{"formula": "Ni3Mg", "sg": "P63/mmc", "xc": "SOGGA", "density of states within about 0.2 eV of the Fermi energy [states/eV per atom]": 0.991, "spin polarisation near the Fermi level [%]": -55.51, "largest atomic spin magnetic moment [μB]": 0.397}